Simulation summary

Si (Fd-3m) with Be on 1.56% of the Si sites (7.7×10²⁰ cm⁻³), periodic array of neutral dopants, at the undoped r2SCAN lattice, no spin-orbit coupling | LAK on r²SCAN geometries (remark: the same calculation in HSE06 missed its lab check) | optical m* (undoped host, RBA, same hole density p): 0.409 m_0 | ħω_p (unscreened, undoped host in the RBA, equal hole density): 2.29 eV
hexagonal 2H-MoSe2 (P63/mmc) with Mo sites 4.17% occupied by V (6.7×10²⁰ dopants/cm³), layered bulk, neutral dopants in a periodic supercell, undoped r2SCAN+rVV10 lattice parameters, without SOC | LAK on r²SCAN+rVV10 geometries (remark: the same calculation in HSE06 missed its lab check) | optical m* (undoped host, RBA, same hole density p): 0.992 m_0 | ħω_p (unscreened, undoped host in the RBA, equal hole density): 0.967 eV
2H-WSe2 (P63/mmc) with a substitutional Br_Se density of 6.7×10²⁰ cm⁻³ (2.08% of the Se sublattice), layered bulk, neutral dopants in a periodic supercell, undoped r2SCAN+rVV10 lattice parameters, without SOC | TASK on r²SCAN+rVV10 geometries (remark: the same calculation in HSE06 missed its lab check; the sampled k-points may miss some valleys) | m*_e,opt of the undoped host at matched carrier density with jellium compensation: 0.566 m_0 | bare free-carrier plasmon energy of the impurity-free host with the same number of added electrons in jellium: 1.28 eV
BAs (F-43m) with 3.12% of the B atoms replaced by Mg (1.1×10²¹ cm⁻³), without spin-orbit coupling, periodic arrangement of neutral dopant atoms, undoped bulk r2SCAN cell dimensions | r2SCAN (remark: the same calculation in HSE06 missed its lab check) | optical m* (undoped host, RBA, same hole density p): 0.347 m_0 | ħω_p (unscreened, undoped host in the RBA, equal hole density): 2.13 eV